HfCp2Cl2 adsorbed on Si-terminated HfSi(210) (axes b < c < a) by rev-vdW-DF2 -> nearest surface Si distance from adsorbate Hf 2.92 Å, nearest surface Hf distance from adsorbate Cl 2.53 Å, longest Hf-C bond length in the adsorbate 2.55 Å, length of the longest C-C bond within the adsorbed species 1.43 Å, longest Hf-Cl bond length in the adsorbate 2.69 Å